Formula & Space group & System & Functional & Result & observed \\
\hline
MnZrO$_{3}$ & R3c & temperature: 300, grain: 20 & Boltzmann equation in r2SCAN+U & mean phonon Γ/ω at 300 K (r2SCAN+U BTE) 2.60 %; relative contribution of phonon coherences to the lattice thermal conductivity at 300 K (BTE, r2SCAN+U) 6.00 % & - \\
Th5Ge4Se & Immm & - & DFT (r2SCAN) & magnetic moment per atom 0.00 μB/atom & - \\
SrMnCl$_{4}$ & I4$_{1}$/a & - & r2SCAN+U+rVV10 & crystallographic density D$_{x}$ 3.04 g/cm³; decomposition energy (negative if stable) 23 meV atom⁻¹ & - \\
ScZr$_{2}$N$_{3}$ & Immm & - & phonons alone in r2SCAN, at 300 K & electron mean free path λ at 300 K (r2SCAN, with any SOC correction) 7.8 nm; intrinsic (phonon-limited) resistivity ρ$_{e}$-ph at T = 300 K (r²SCAN plus SOC correction, if any) 13.00 μΩ·cm & - \\
geikielite (magnesium titanate) & - & - & r2SCAN+U & BTE-calculated LTC along the a axis at 300 K using r2SCAN+U 12.55 W/mK; lattice contribution to the thermal conductivity along b at 300 K (Peierls–Boltzmann equation, r2SCAN with a Hubbard U correction) 12.55 W/mK; r²SCAN+U Boltzmann transport lattice thermal conductivity κ$_{lat}$ along [001] at 300 K 11.65 W/mK; largest principal value of the r2SCAN+U BTE lattice thermal conductivity tensor at 300 K 12.55 W/mK; Λ$_{50}$ (r2SCAN+U phonon BTE, 300 K) 48.9 nm; κ$_{l}$,avg (300 K, isotopically pure, BTE, r²SCAN+U) 12.39 W/mK & thermal conductivity 6.7 W/(m K) (ceramic, 298 K, 1.7% porosity) \\
Sr2Ga & Pnma & (011) surface & r2SCAN+rVV10 & workfunction 2.47 eV & - \\
BaBiAs2 & C2/m & - & r2SCAN+rVV10 & magnetic moment per atom 0.00 μB/atom & - \\
Co$_{3}$NiAlGe$_{3}$ & R3 & - & DFT (r2SCAN) & lowest mode Grüneisen parameter among Γ-point phonons above 50 cm⁻¹ 1.44; mode Grüneisen parameter γ$_{i}$ for the highest zone-centre optical mode 1.58; frequency shift per unit pressure of the highest Gamma-point phonon 3.19 cm⁻¹ per GPa; highest Γ-point phonon frequency without LO–TO splitting 371 1/cm; pressure-induced shift rate of the highest-frequency Raman peak 3.19 cm⁻¹ per GPa; B (hydrostatic compression) 183 GPa & - \\